When the reaction H2O(g) → OH* + H* (dissociative adsorption) at two neighbouring top atoms (bare C and bare C) on (111) surface of diamond covered with hydrogen except at the reaction site (0.88 nm² slab cell) is calculated with transition-state theory on HSE06-D3(BJ)//r2SCAN+rVV10 (remark: r2SCAN+rVV10 missed its lab check on barriers; a spin crossing wasn't calculated; a structure isn't fully relaxed; its electronic state is in doubt), the log rate (base 10, s⁻¹ per free site) with the gas at 1 Torr as the initial state, at 700 °C is 1.2, the log rate (base 10, s⁻¹ per free site) with the gas at 1 Torr as the initial state, at 900 °C is 1.7 and the log rate (base 10, s⁻¹ per free site) with the gas at 1 Torr as the initial state, at 1100 °C is 2.0. We ran transition-state theory on rev-vdW-DF2//r2SCAN+rVV10 on the etch step (*Ge)(*GeH)2GeCl + H2O(g) → (*Ge)(*GeH)GeCl(OH) + *GeH2 (H2O breaking the Ge-Ge chain bond) on Ge(110), with one H on each top Ge atom (1.36 nm² cell) (remark: r2SCAN+rVV10 missed its lab check on barriers) and found that its log10 of the rate of passage through the TS in s⁻¹ per free site from the gas-phase reactant at 1 Torr and 25 °C is -32.9, its log10 of the rate of passage through the TS in s⁻¹ per free site from the gas-phase reactant at 1 Torr and 250 °C is -17.8, its log10 of the rate of passage through the TS in s⁻¹ per free site from the gas-phase reactant at 1 Torr and 600 °C is -9.5, its log10 of the elementary-step rate constant in s⁻¹ from the adsorbed state at T = 25 °C is -27.7 and its log10 of the elementary-step rate constant in s⁻¹ from the adsorbed state at T = 250 °C is -11.3. We ran transition-state theory on RPBE//r2SCAN+rVV10 on the reaction O-H* + ZnEt2 → O-ZnEt* + C2H6 (first ligand exchange) on Si<sub>0.5</sub>Ge<sub>0.5</sub>(100):OH,H with OH bonded to each dimer Si and H to each dimer Ge, on alternate sides of the row (1.22 nm² slab cell) (remark: r2SCAN+rVV10 missed its lab check on barriers; one random arrangement of the alloy) and found that its log rate (base 10, s⁻¹ per free site) with the gas at 1 Torr as the initial state, at 100 °C is -14.4, its log rate (base 10, s⁻¹ per free site) with the gas at 1 Torr as the initial state, at 200 °C is -11.4, its log rate (base 10, s⁻¹ per free site) with the gas at 1 Torr as the initial state, at 300 °C is -9.4 and its log rate (base 10, s⁻¹ per free site) with the gas at 1 Torr as the initial state, at 400 °C is -8.0. We ran transition-state theory on r2SCAN+rVV10 on the reaction Si-H* + ZnEt2 → Si-ZnEt* + C2H6 (ligand exchange on a hydrogen-ended surface) on H-terminated 4H-SiC(0001) with one H per surface Si (periodic cell with a 0.98 nm² cross section) (remark: not checked against measurements; on the hexagonally stacked one of this polytype's two terraces) and found that its lg(r/s⁻¹) per vacant site for reaction from the gas phase at 100 °C and 1 Torr is -15.9, its lg(r/s⁻¹) per vacant site for reaction from the gas phase at 200 °C and 1 Torr is -12.2, its lg(r/s⁻¹) per vacant site for reaction from the gas phase at 300 °C and 1 Torr is -9.8, its lg(r/s⁻¹) per vacant site for reaction from the gas phase at 400 °C and 1 Torr is -8.1, its log10 surface reaction rate constant (s⁻¹, from the adsorbed state, 100 °C) is -8.9 and its log10 surface reaction rate constant (s⁻¹, from the adsorbed state, 200 °C) is -4.3. When the etch step *GaF2 + HCl(g) → *GaF2-Cl + H (on 1 O) (HCl splitting its H-Cl bond) on Ga<sub>2</sub>O<sub>3</sub>(010) (β phase) with a fluorinated surface of 2.9 terminal and 8.7 bridging F per square nanometre (at a site with one Ga that starts bonded to F at 1.75, F at 1.99, O at 1.87, O at 1.87 and O at 2.05 Å, 1.37 nm² cell) is calculated with transition-state theory on rev-vdW-DF2//r2SCAN+rVV10 (remark: not checked against measurements; the surface is metastable, as it has a lower form), the log10 of the rate of passage through the TS in s⁻¹ per free site from the gas-phase reactant at 1 Torr and 25 °C is 4.6, the log10 of the rate of passage through the TS in s⁻¹ per free site from the gas-phase reactant at 1 Torr and 250 °C is 3.5, the log10 of the rate of passage through the TS in s⁻¹ per free site from the gas-phase reactant at 1 Torr and 600 °C is 3.1, the log10 of the elementary-step rate constant in s⁻¹ from the adsorbed state at T = 25 °C is 5.3, the log10 of the elementary-step rate constant in s⁻¹ from the adsorbed state at T = 250 °C is 8.4 and the log10 of the elementary-step rate constant in s⁻¹ from the adsorbed state at T = 600 °C is 10.0. We ran transition-state theory on HSE06-D3(BJ)//r2SCAN+rVV10 on the reaction CCl4(g) → CCl3* + Cl* (dissociative adsorption; CCl3 goes to the P atom and Cl to the In atom) at the two atoms of one dimer (bare In and bare P) on clean InP(001)-2×4 with mixed dimers (2.77 nm² cell) (remark: r2SCAN+rVV10 missed its lab check on barriers) and found that its log rate (base 10, s⁻¹ per free site) with the gas at 1 Torr as the initial state, at 400 °C is 1.3, its log rate (base 10, s⁻¹ per free site) with the gas at 1 Torr as the initial state, at 550 °C is 1.6, its log rate (base 10, s⁻¹ per free site) with the gas at 1 Torr as the initial state, at 700 °C is 1.9, its log10 k<sub>ads</sub>→TS (k in s⁻¹) at 400 °C is 8.5, its log10 k<sub>ads</sub>→TS (k in s⁻¹) at 550 °C is 9.4 and its log10 k<sub>ads</sub>→TS (k in s⁻¹) at 700 °C is 9.9. When the etch step CH3Cl(g) → CH3 (on 1 Si) + Cl (on 1 Si) (CH3Cl breaking its C-Cl bond) on bare Si(111)-(2×2) with adatoms and rest atoms (lateral cell area of 1.54 nm²) is calculated with transition-state theory on HSE06-D3(BJ)//r2SCAN+rVV10 (remark: not checked against measurements), the lg(r/s⁻¹) per free surface site at 25 °C, starting from the gas at a pressure of 1 Torr is 0.9, the lg(r/s⁻¹) per free surface site at 250 °C, starting from the gas at a pressure of 1 Torr is 1.3, the lg(r/s⁻¹) per free surface site at 600 °C, starting from the gas at a pressure of 1 Torr is 1.8, the log10 k<sub>ads</sub>→TS (s⁻¹) at 25 °C, adsorbed state as reactant is 4.4, the log10 k<sub>ads</sub>→TS (s⁻¹) at 250 °C, adsorbed state as reactant is 7.4 and the log10 k<sub>ads</sub>→TS (s⁻¹) at 600 °C, adsorbed state as reactant is 9.0. When the reaction O-Ge(OEt)3* + H2O → O-Ge(OH)(OEt)2* + EtOH (co-reactant's ligand exchange; following O-H* + Ge(OEt)4 → O-Ge(OEt)3* + EtOH; the grafted Ge is bonded to one O of the surface) on α-cristobalite SiO<sub>2</sub>(101) surface with 4.9 single silanol groups/nm² (periodic cell with a 1.63 nm² cross section) is calculated with transition-state theory on RPBE//r2SCAN+rVV10 (remark: r2SCAN+rVV10 missed its lab check on barriers; a higher saddle may lie on the way), the lg(r/s⁻¹) per vacant site for reaction from the gas phase at 100 °C and 1 Torr is -8.5, the lg(r/s⁻¹) per vacant site for reaction from the gas phase at 200 °C and 1 Torr is -6.6, the lg(r/s⁻¹) per vacant site for reaction from the gas phase at 300 °C and 1 Torr is -5.4, the lg(r/s⁻¹) per vacant site for reaction from the gas phase at 400 °C and 1 Torr is -4.5, the log10 surface reaction rate constant (s⁻¹, from the adsorbed state, 100 °C) is -2.2 and the log10 surface reaction rate constant (s⁻¹, from the adsorbed state, 200 °C) is 0.7. When the reaction N-Ti(C5H5)(NMe2)2* + NH3 → N-Ti(C5H5)(NH2)(NMe2)* + HNMe2 (co-reactant's ligand exchange; following N-H* + TiCp(NMe2)3 → N-Ti(C5H5)(NMe2)2* + HNMe2; the grafted Ti is bonded to one N of the surface) on TiN(111), with a full layer of NH in the places of the next N (0.93 nm² cell) is calculated with transition-state theory on RPBE//r2SCAN+rVV10 (remark: r2SCAN+rVV10 missed its lab check on barriers; a higher saddle may lie on the way), the log rate (base 10, s⁻¹ per free site) with the gas at 1 Torr as the initial state, at 100 °C is -12.0, the log rate (base 10, s⁻¹ per free site) with the gas at 1 Torr as the initial state, at 200 °C is -9.0, the log rate (base 10, s⁻¹ per free site) with the gas at 1 Torr as the initial state, at 300 °C is -6.9, the log rate (base 10, s⁻¹ per free site) with the gas at 1 Torr as the initial state, at 400 °C is -5.5, the log10 k<sub>ads</sub>→TS (k in s⁻¹) at 100 °C is -6.5 and the log10 k<sub>ads</sub>→TS (k in s⁻¹) at 200 °C is -2.8. We ran transition-state theory on rev-vdW-DF2//r2SCAN+rVV10 on the reaction N-SiH(NH2)2* + NH3 → N-Si(NH2)3* + H2 (co-reactant's ligand exchange; following N-H* + SiH2Cl2 → N-SiH2Cl* + HCl and then N-SiH2Cl* + NH3 → N-SiH2(NH2)* + HCl and then N-SiH2(NH2)* + NH3 → N-SiH(NH2)2* + H2; the grafted Si is bonded to one NH of the surface) on β-Si<sub>3</sub>N<sub>4</sub>(0001) functionalized with 6.0 NH<sub>2</sub> and 6.0 NH per square nanometer (periodic cell with a 1.50 nm² cross section) (remark: r2SCAN+rVV10 missed its lab check on barriers; a higher saddle may lie on the way) and found that its lg(r/s⁻¹) per vacant site for reaction from the gas phase at 100 °C and 1 Torr is -14.9, its lg(r/s⁻¹) per vacant site for reaction from the gas phase at 200 °C and 1 Torr is -11.4, its lg(r/s⁻¹) per vacant site for reaction from the gas phase at 300 °C and 1 Torr is -9.1, its lg(r/s⁻¹) per vacant site for reaction from the gas phase at 400 °C and 1 Torr is -7.4, its log10 surface reaction rate constant (s⁻¹, from the adsorbed state, 100 °C) is -9.4 and its log10 surface reaction rate constant (s⁻¹, from the adsorbed state, 200 °C) is -5.1. We ran transition-state theory on RPBE//r2SCAN+rVV10 on the etch step CH2F2(g) → CH2F (on 1 Al and 1 O) + F (on 1 Al) (CH2F2 breaking its C-F bond) on Al<sub>2</sub>O<sub>3</sub>(1-102) (α phase, clean surface) (periodic slab with a lateral area of 1.22 nm²) (remark: not checked against measurements) and found that its log10 of the rate of passage through the TS in s⁻¹ per free site from the gas-phase reactant at 1 Torr and 250 °C is -11.1 and its log10 of the rate of passage through the TS in s⁻¹ per free site from the gas-phase reactant at 1 Torr and 600 °C is -5.9. We ran transition-state theory on HSE06-D3(BJ)//r2SCAN+rVV10 on the reaction InCH3(g) + H* → InH(CH3)* (insertion in a surface bond) at a surface N atom on hydrogen-covered AlN(000-1) (H atop 3 of 4 outermost atoms, 1.00 nm² lateral cell) (remark: not checked against measurements) and found that its lg(r/s⁻¹) per vacant site for reaction from the gas phase at 1100 °C and 1 Torr is 1.7, its lg(r/s⁻¹) per vacant site for reaction from the gas phase at 1350 °C and 1 Torr is 2.0, its lg(r/s⁻¹) per vacant site for reaction from the gas phase at 1600 °C and 1 Torr is 2.2, its log10 surface reaction rate constant (s⁻¹, from the adsorbed state, 1100 °C) is 7.7, its log10 surface reaction rate constant (s⁻¹, from the adsorbed state, 1350 °C) is 8.6 and its log10 surface reaction rate constant (s⁻¹, from the adsorbed state, 1600 °C) is 9.3. We ran transition-state theory on HSE06-D3(BJ)//r2SCAN+rVV10 on the etch step HF(g) → F (on 1 Ga) + H (on 1 Sb) (HF splitting its H-F bond, starting over Ga and Sb) on uncovered GaSb (110) crystal face (periodic slab with a lateral area of 1.58 nm²) (remark: not checked against measurements) and found that its log10 of the rate of passage through the TS in s⁻¹ per free site from the gas-phase reactant at 1 Torr and 25 °C is 0.8, its log10 of the rate of passage through the TS in s⁻¹ per free site from the gas-phase reactant at 1 Torr and 250 °C is 1.7, its log10 of the rate of passage through the TS in s⁻¹ per free site from the gas-phase reactant at 1 Torr and 600 °C is 2.3, its log10 of the elementary-step rate constant in s⁻¹ from the adsorbed state at T = 25 °C is 3.8, its log10 of the elementary-step rate constant in s⁻¹ from the adsorbed state at T = 250 °C is 7.4 and its log10 of the elementary-step rate constant in s⁻¹ from the adsorbed state at T = 600 °C is 9.3. When the reaction AlCH3(g) + H* → AlH(CH3)* (insertion in a surface bond) at a surface Ga atom on H/GaN(0001) (H-covered to 0.75 monolayer, 1.05 nm² periodic surface cell) is calculated with transition-state theory on RPBE//r2SCAN+rVV10 (remark: not checked against measurements; a higher saddle may lie on the way; a lower path may exist), the log rate (base 10, s⁻¹ per free site) with the gas at 1 Torr as the initial state, at 900 °C is -2.2, the log rate (base 10, s⁻¹ per free site) with the gas at 1 Torr as the initial state, at 1100 °C is -1.5, the log10 k<sub>ads</sub>→TS (k in s⁻¹) at 700 °C is -2.5, the log10 k<sub>ads</sub>→TS (k in s⁻¹) at 900 °C is 0.2 and the log10 k<sub>ads</sub>→TS (k in s⁻¹) at 1100 °C is 2.1. When the reaction PH3(g) → PH2* + H* (dissociative adsorption; PH2 goes to the Ga atom and H to the As atom) at two bonded surface atoms (bare Ga and bare As) on clean GaAs(111)A-(2×2) surface (1.66 nm² slab cell) is calculated with transition-state theory on ωB97M-V//r2SCAN+rVV10 (remark: r2SCAN+rVV10 missed its lab check on barriers), the log rate (base 10, s⁻¹ per free site) with the gas at 1 Torr as the initial state, at 400 °C is -5.4, the log rate (base 10, s⁻¹ per free site) with the gas at 1 Torr as the initial state, at 550 °C is -3.9, the log rate (base 10, s⁻¹ per free site) with the gas at 1 Torr as the initial state, at 700 °C is -2.8, the log10 k<sub>ads</sub>→TS (k in s⁻¹) at 400 °C is 1.4, the log10 k<sub>ads</sub>→TS (k in s⁻¹) at 550 °C is 3.3 and the log10 k<sub>ads</sub>→TS (k in s⁻¹) at 700 °C is 4.7. When the ligand transfer F* + GeCl4 → Cl* + GeFCl3, which hands Cl to a top Sn atom (originally bonded to 6 F) on (001) SnF<sub>4</sub> surface (lateral cell area of 1.65 nm²) is calculated with transition-state theory on RPBE//r2SCAN+rVV10 (remark: r2SCAN+rVV10 missed its lab check on barriers), the lg(r/s⁻¹) per free surface site at 150 °C, starting from the gas at a pressure of 1 Torr is -19.4, the lg(r/s⁻¹) per free surface site at 250 °C, starting from the gas at a pressure of 1 Torr is -15.6 and the lg(r/s⁻¹) per free surface site at 350 °C, starting from the gas at a pressure of 1 Torr is -13.0. When the ligand transfer F* + BCl3 → Cl* + BFCl2, which hands Cl to a top Li atom (originally bonded to 5 F) on (100) LiF surface (lateral cell area of 1.18 nm²) is calculated with transition-state theory on rev-vdW-DF2//r2SCAN+rVV10 (remark: r2SCAN+rVV10 missed its lab check on barriers; a lower path may exist; the saddle may be that of another motion), the lg(r/s⁻¹) per free surface site at 150 °C, starting from the gas at a pressure of 1 Torr is 1.8, the lg(r/s⁻¹) per free surface site at 250 °C, starting from the gas at a pressure of 1 Torr is 1.7, the lg(r/s⁻¹) per free surface site at 350 °C, starting from the gas at a pressure of 1 Torr is 1.7, the log10 k<sub>ads</sub>→TS (s⁻¹) at 150 °C, adsorbed state as reactant is 6.8, the log10 k<sub>ads</sub>→TS (s⁻¹) at 250 °C, adsorbed state as reactant is 7.9 and the log10 k<sub>ads</sub>→TS (s⁻¹) at 350 °C, adsorbed state as reactant is 8.6. We ran transition-state theory on HSE06-D3(BJ)//r2SCAN+rVV10 on the ligand transfer F* + CH3OH → OCH3* + HF, which hands OCH3 to a top Zn atom (originally bonded to 4 F and 1 O) on fluorinated wurtzite ZnO(10-10), with 11.9 F per nm² (1.34 nm² cell) (remark: r2SCAN+rVV10 missed its lab check on barriers; a higher saddle may lie on the way; the products lie above the transition state; the surface is metastable, as it has a lower form) and found that its lg(r/s⁻¹) per free surface site at 150 °C, starting from the gas at a pressure of 1 Torr is 4.4, its lg(r/s⁻¹) per free surface site at 250 °C, starting from the gas at a pressure of 1 Torr is 4.0, its lg(r/s⁻¹) per free surface site at 350 °C, starting from the gas at a pressure of 1 Torr is 3.8, its log10 k<sub>ads</sub>→TS (s⁻¹) at 150 °C, adsorbed state as reactant is 7.4, its log10 k<sub>ads</sub>→TS (s⁻¹) at 250 °C, adsorbed state as reactant is 8.7 and its log10 k<sub>ads</sub>→TS (s⁻¹) at 350 °C, adsorbed state as reactant is 9.5. We ran transition-state theory on r2SCAN+rVV10 on the reaction NH2* + H2S → SH* + NH3 (surface group's replacement) on amorphous Si2N2O with 1.7 NH2, 3.4 OH and 3.4 NH per nm² (periodic cell with a 1.18 nm² cross section) (remark: not checked against measurements; a higher saddle may lie on the way; its edge-sharing tetrahedra may be unusually reactive; one patch of a glass that a learned potential made) and found that its lg(r/s⁻¹) per vacant site for reaction from the gas phase at 100 °C and 1 Torr is -1.3, its lg(r/s⁻¹) per vacant site for reaction from the gas phase at 200 °C and 1 Torr is -0.7, its lg(r/s⁻¹) per vacant site for reaction from the gas phase at 300 °C and 1 Torr is -0.3, its lg(r/s⁻¹) per vacant site for reaction from the gas phase at 400 °C and 1 Torr is 0.0, its log10 surface reaction rate constant (s⁻¹, from the adsorbed state, 100 °C) is 3.7 and its log10 surface reaction rate constant (s⁻¹, from the adsorbed state, 200 °C) is 5.3.